Simulation summary

Formula & Space group & Method & Remark & Mixing energy relative to Bi$_2$Te$_2$S and Bi$_2$Se$_2$S in the C2/m structure [meV/atom] \\
\hline
monoclinic Bi2TeSeS & #12 & LDA & doubtful: it includes the strain energy of another functional's geometry & 3.535 \\